First-principles data

Crystal & Space group & Functional & Remark & Longitudinal sound speed in the polycrystalline material [km s⁻¹] & Transverse sound velocity v$_t$ of the polycrystalline aggregate [km s⁻¹] & Debye characteristic temperature from elastic data [K] \\
\hline
CaAgRhH$_6$ (calcium silver rhodium hydride) & F$\bar{4}$3m & PET-OMAD-S (machine-learned potential) & - & 4.439 & 2.346 & 373.5 \\
MnCo4 & I4/m & DFT-PBEsol & doubtful & 6.438 & 3.862 & 585.0 \\
AlBP$_2$ & Cm & DFT (r2SCAN) & - & 9.207 & 5.541 & 726.6 \\
NaScRuH$_6$ (sodium scandium ruthenium hydride) & F$\bar{4}$3m & PET-OMAD-S (machine-learned potential) & - & 5.615 & 3.110 & 507.8 \\
intermetallic NaMgBi & F$\bar{4}$3m & DFT-PBEsol & - & 3.303 & 1.893 & 202.9 \\
WNbGe2Si2 & Cm & DFT-PBEsol & - & 6.564 & 4.085 & 547.9 \\
VPtAl & F-43m & DFT-PBEsol & - & 5.332 & 2.704 & 354.5 \\
Ti$_8$CN & Fm$\bar{3}$m & DFT-PBEsol & - & 7.568 & 4.125 & 564.1 \\
Ba$_2$Rh$_4$Ga$_2$AsP & Amm2 & DFT-PBEsol & - & 4.162 & 2.433 & 295.2 \\
YGaO3 & R3c & DFT (r2SCAN) & - & 6.474 & 3.552 & 526.0 \\
LiAgAlGaS4 & I-4 & vdW-DF2 & - & 4.944 & 2.604 & 308.9 \\
intermetallic HfRuIrAl & F$\bar{4}$3m & DFT-PBEsol & - & 5.390 & 3.007 & 404.0 \\